zinc-blende InP, complex of tin replacing indium and a phosphorus antisite on the indium site (Sn$_\text{In}$–P$_\text{In}$), charge +1, atom: Sn with 4 P at 2.49 to 2.54 Å, part of the defect; PBEsol ΔSCF on r²SCAN geometries (remark: such values missed their lab check, which had only other elements; one k-point can split like atoms by about 0.3 eV); Sn 3d XPS chemical shift vs. Sn on the In site (q = +1) -0.24 eV
bixbyite In2O3 (space group Ia-3), Mg on In's site next to Sn on In's site, charge 0, on the In site with 6 O at 2.13 to 2.23 Å and the In site with 6 O at 2.18 Å, atom: Sn with 6 O at 2.06 to 2.11 Å, part of the defect; r²SCAN ΔSCF (remark: such values missed their lab check, which had only other elements); Sn 3d XPS chemical shift vs. Sn on the In site (q = +1) -0.45 eV; initial-state component of the Sn 3d XPS chemical shift, referenced to tin substituting for indium in the +1 charge state -0.45 eV; final-state component of the Sn 3d CLS (vs. Sn_In with q = +1) 0.00 eV